First-principles data

With ωB97M-V//r2SCAN+rVV10, we obtain for the reaction Si3H8(g) + H* → SiH3* + Si2H6(g) (exchange with a surface group; the molecule's Si atom gives one of its own H atoms to the leaving group, and takes the surface's) at a surface Si atom on H-terminated Si(001)-(2×1) under +3.0% biaxial strain (2.51 nm² cell) (remark: not checked against measurements) an adsorption energy before reaction, E(adsorbed) − E(separated) of -0.64 eV, a reaction energy ΔE, separated reactants → separated products of -0.27 eV, an energy change from separated reactants to products still adsorbed on the surface of -0.62 eV and a product desorption energy of 0.35 eV. Calculations on the reaction O-ZrCl3* + NH3 → O-ZrCl2(NH2)* + HCl (co-reactant's ligand exchange; following O-H* + ZrCl4 → O-ZrCl3* + HCl; the grafted Zr is bonded to one O and one OH of the surface) on alpha-cristobalite SiO2 (101) surface, single silanol coverage 4.9 /nm² (1.63 nm² cell) with RPBE//r2SCAN+rVV10 (remark: not checked against measurements) yield an adsorption energy before reaction, E(adsorbed) − E(separated) of -0.71 eV, a reaction energy ΔE, separated reactants → separated products of 0.89 eV, an E_rxn at the most stable site found (separated products vs. separated reactants) of 0.78 eV, an energy change from separated reactants to products still adsorbed on the surface of 0.96 eV and a product desorption energy of -0.08 eV.